polar orthorhombic (Pca21) Hf0.5Zr0.5O2 with Ca on 3.12% of the cation sites and compensating vacancies on 1.56% of the O sites, (111) film at 0% biaxial strain, one quasi-random Zr16Hf15CaO63 cell, uniform polarization reversal with the polar and spacer layers swapping roles / HSE06 on r2SCAN+rVV10 geometries (remark: not checked against measurements) / polarization reversal barrier: 52.9 meV per formula unit
polar orthorhombic HfO2 whose cation sites are 6.25% Y and 3.12% Ce, with 1.56% of the O sites vacant to compensate, fully relaxed, one Hf29Y2CeO63 SQS, uniform switching through the tetragonal P4_2/nmc structure / HSE06 on r2SCAN+rVV10 geometries (remark: not checked against measurements) / polarization reversal barrier: 59.6 meV per formula unit
Be-doped wurtzite ZnO with Be on 16.7% of cation sites, σ = 0, Zn40Be8O48 SQS (one configuration), lowest path found for P reversal of 48 f.u., no constraint on the path / LDA (remark: not checked against measurements) / polarization reversal barrier: 58.2 meV per formula unit
B-doped wurtzite AlN with B on 8.33% of cation sites, (0001) film, +2% biaxial strain, Al44B4N48 SQS cell, homogeneous polarization switching via the h-BN-like structure / HSE06 on r2SCAN+rVV10 geometries (remark: not checked against measurements) / polarization reversal barrier: 283.8 meV per formula unit
polar orthorhombic Hf0.5Zr0.5O2 (space group 29) with a cation-site Ce fraction of 6.25%, biaxially strained (-3%) (001) film, single Hf15Zr15Ce2O64 SQS, coherent polarization reversal by exchange of the polar and nonpolar spacer layers / LDA (remark: not checked against measurements) / polarization reversal barrier: 39.1 meV per formula unit / energy of the switched state relative to the initial state, with the dopant sites unchanged: -0.7 meV per formula unit / P_s along c (ΔP/2): 61.0 μC cm⁻²
Sr-doped wurtzite ZnO with Sr on 4.17% of cation sites, σ = 0, Zn46Sr2O48 SQS (one configuration), lowest path found for P reversal of 48 f.u., no constraint on the path / r2SCAN (remark: not checked against measurements) / polarization reversal barrier: 54.3 meV per formula unit
Hf0.5Zr0.5O2 (polar orthorhombic, No. 29) doped with Y and Nb on 12.5% and 12.5% of the cation sites respectively, zero stress, single Hf12Zr12Y4Nb4O64 SQS cell, homogeneous polarization switching with polar and spacer layers interchanged / PBEsol (remark: not checked against measurements; another path to the same state is lower) / polarization reversal barrier: 73.8 meV per formula unit
B-doped wurtzite Al0.67Sc0.33N with B on 8.33% of cation sites, (0001)-oriented film at 0% biaxial strain, single Al28Sc16B4N48 special quasirandom structure, lowest unconstrained polarization-switching path found for 48 formula units / LDA (remark: not checked against measurements) / polarization reversal barrier: 50.8 meV per formula unit
wurtzite AlN:In with 8.33% cation substitution and In columns running along the c axis, zero stress, Al44In4N48 supercell, lowest-energy unconstrained polarization switching path found for 48 formula units / r2SCAN+rVV10 (remark: not checked against measurements) / polarization reversal barrier: 92.9 meV per formula unit
polar orthorhombic (Pca21) Hf0.5Zr0.5O2 with Si on 6.25% of the cation sites, (111) film at -2% biaxial strain, one quasi-random Hf15Zr15Si2O64 cell, uniform polarization reversal with the polar and spacer layers swapping roles / PBEsol (remark: not checked against measurements) / polarization reversal barrier: 14.2 meV per formula unit / energy of the switched state relative to the initial state, with the dopant sites unchanged: -0.7 meV per formula unit / P_s along c (ΔP/2): 42.5 μC cm⁻²
Lu-doped wurtzite Al0.83Sc0.17N with Lu on 12.5% of cation sites, σ = 0, Al34Sc8Lu6N48 SQS (one configuration), lowest path found for P reversal of 48 f.u., no constraint on the path / LDA (remark: not checked against measurements) / polarization reversal barrier: 59.0 meV per formula unit
polar orthorhombic Hf0.5Zr0.5O2 (space group 29) with a cation-site Ge fraction of 6.25%, zero stress, single Hf15Zr15Ge2O64 SQS, homogeneous polarization switching via Pbcm, O ions crossing the cation planes / r2SCAN+rVV10 (remark: not checked against measurements) / polarization reversal barrier: 158.5 meV per formula unit / energy of the switched state relative to the initial state, with the dopant sites unchanged: 0.7 meV per formula unit / P_s along c (ΔP/2): 77.2 μC cm⁻²
polar orthorhombic (Pca21) Hf0.5Zr0.5O2 with In on 12.5% of the cation sites and Nb on 12.5% of the cation sites, stress-free, one quasi-random Hf12Zr12In4Nb4O64 cell, lowest unconstrained path found for polarization reversal in 32 formula units / r2SCAN+rVV10 (remark: not checked against measurements) / polarization reversal barrier: 42.0 meV per formula unit
wurtzite-type AlN with magnesium substituted on 4.17% and vanadium on 2.08% of the cation sites, zero external stress, single Al45Mg2VN48 SQS cell, concerted ferroelectric switching via layered hexagonal geometry / LDA (remark: not checked against measurements) / polarization reversal barrier: 162.7 meV per formula unit / energy of the switched state relative to the initial state, with the dopant sites unchanged: 0.8 meV per formula unit / P_s along c (ΔP/2): 134.4 μC cm⁻²
polar orthorhombic (Pca21) HfO2 with Er on 6.25% of the cation sites and compensating vacancies on 1.56% of the O sites, stress-free, one quasi-random Hf30Er2O63 cell, uniform polarization reversal through the tetragonal structure / LDA (remark: not checked against measurements; the tetragonal structure is distorted) / polarization reversal barrier: 60.4 meV per formula unit / energy of the switched state relative to the initial state, with the dopant sites unchanged: 14.2 meV per formula unit / P_s along c (ΔP/2): 52.0 μC cm⁻²
polar orthorhombic Hf0.5Zr0.5O2 whose cation sites are 6.25% Al and 3.12% Ge, with 1.56% of the O sites vacant to compensate, σ = 0, Zr15Hf14Al2GeO63 SQS (one configuration), lowest path found for P reversal of 32 f.u., no constraint on the path / r2SCAN+rVV10 (remark: not checked against measurements) / polarization reversal barrier: 21.0 meV per formula unit
ZrO2 (polar orthorhombic, No. 29) doped with Gd and Nb on 6.25% and 6.25% of the cation sites respectively, σ = 0, Zr28Gd2Nb2O64 SQS (one configuration), lowest path found for P reversal of 32 f.u., no constraint on the path / LDA (remark: not checked against measurements) / polarization reversal barrier: 24.0 meV per formula unit
wurtzite AlN:La with 25% cation substitution and La columns running along the c axis, zero stress, Al36La12N48 supercell, homogeneous polarization switching via the layered hexagonal phase / PBEsol (remark: not checked against measurements) / polarization reversal barrier: 301.4 meV per formula unit / energy of the switched state relative to the initial state, with the dopant sites unchanged: -0.1 meV per formula unit / P_s along c (ΔP/2): 114.0 μC cm⁻²
polar orthorhombic (Pca21) ZrO2 with Ga on 3.12% of the cation sites and Ta on 3.12% of the cation sites, stress-free, one quasi-random Zr30GaTaO64 cell, lowest unconstrained path found for polarization reversal in 32 formula units / r2SCAN (remark: not checked against measurements) / polarization reversal barrier: 20.1 meV per formula unit
polar orthorhombic Hf0.5Zr0.5O2 (space group 29) with a cation-site Ge fraction of 6.25%, (111)-oriented film at -1% biaxial strain, single Hf15Zr15Ge2O64 special quasirandom structure, lowest unconstrained polarization-switching path found for 32 formula units / HSE06 on r2SCAN+rVV10 geometries (remark: not checked against measurements) / polarization reversal barrier: 7.2 meV per formula unit
polar orthorhombic (Pca21) ZrO2 with Ti on 6.25% of the cation sites, (111) film at +1% biaxial strain, one quasi-random Zr30Ti2O64 cell, uniform polarization reversal through the tetragonal structure / LDA (remark: not checked against measurements) / polarization reversal barrier: 37.2 meV per formula unit / energy of the switched state relative to the initial state, with the dopant sites unchanged: 4.4 meV per formula unit / P_s along c (ΔP/2): 53.8 μC cm⁻²
Sc-doped wurtzite AlN with Sc on 50% of cation sites, (0001)-oriented film at 0% biaxial strain, single Al24Sc24N48 special quasirandom structure, lowest unconstrained polarization-switching path found for 48 formula units / HSE06 on r2SCAN+rVV10 geometries (remark: not checked against measurements) / polarization reversal barrier: 36.4 meV per formula unit
polar orthorhombic HfO2 (space group 29) with a cation-site Ti fraction of 6.25%, (001) film, -1% biaxial strain, Hf30Ti2O64 SQS cell, homogeneous polarization switching via the tetragonal phase / HSE06 on r2SCAN+rVV10 geometries (remark: not checked against measurements) / polarization reversal barrier: 83.0 meV per formula unit
wurtzite AlN with Yb on 25% of the cation sites, stress-free, one quasi-random Al36Yb12N48 cell, lowest unconstrained path found for polarization reversal in 48 formula units / HSE06 on r2SCAN+rVV10 geometries (remark: not checked against measurements) / polarization reversal barrier: 63.1 meV per formula unit